DFT results

r2SCAN predicts that ZrTiN2 (space group P4/mmm) (remark: doubtful: it includes the strain energy of another functional's geometry) has a ΔE relative to C2/m of 24.25 meV/atom.